dissociation step Ru(CO)4(ad) → Ru(CO)3(ad) + CO(ad) on Ru(0001) precovered with 7.9 × 10¹⁴ CO/cm², A = 1.02 nm² | rev-vdW-DF2 (remark: this method missed its lab check on clean surfaces' barriers; only an estimate, as no saddle converged) | energy of the transition state relative to the gas-phase reactant: -3.25 eV
reaction Rh(EtCp)(cod)* → Rh(cod)* + (EtCp)* on Rh(100), cod: 1,5-cyclooctadiene | r2SCAN+rVV10//rev-vdW-DF2 (remark: the same calculation in rev-vdW-DF2 missed its lab check; only an estimate, as no saddle converged) | energy of the transition state relative to the gas-phase reactant: -2.16 eV
Mo(CH2CHCH2)4* dissociation into Mo(CH2CHCH2)3* and CH2CHCH2* on O-precovered Mo(110) (11.4 O/nm²), A = 1.75 nm² | RPBE//rev-vdW-DF2 (remark: the layer has a lower arrangement that the search missed) | energy of the transition state relative to the gas-phase reactant: 3.59 eV
N2H4* dissociation to 2 NH2* on the Ir(211) surface covered with 9.1 NH per nm², A = 1.09 nm² | RPBE//rev-vdW-DF2 (remark: the barrier may be too high, as the path starts above the reactants' lowest state; the saddle has no imaginary mode on a rigid slab; the layer rearranges into a higher form than its reference, and a lower one may exist; the barrier may be too low, as DFT didn't follow the whole path; any barrier to entering the layer is left out) | energy of the transition state relative to the gas-phase reactant: 0.94 eV
reaction Al(CH3CH(CH2)CH3)3* → Al(CH3CH(CH2)CH3)2* + CH3CH(CH2)CH3* on Al/Sc-terminated Al3Sc(111) precovered with 2.5 (Cp) per nm², A = 2.03 nm² | RPBE//rev-vdW-DF2 (remark: the surface itself rearranges; any barrier to entering the layer is left out) | energy of the transition state relative to the gas-phase reactant: 2.33 eV
Ta(CH3)3Cl2* → Ta(CH2)(CH3)2Cl2* + H* on I-precovered, Si-terminated TaSi2(10-12) (6.5 I/nm²), A = 1.53 nm² | optB88-vdW//rev-vdW-DF2 (remark: the same calculation in rev-vdW-DF2 missed its lab check on clean surfaces' barriers; the surface itself rearranges; the layer rearranges into a higher form than its reference, and a lower one may exist; the search may have missed a lower arrangement of the layer) | energy of the transition state relative to the gas-phase reactant: 1.83 eV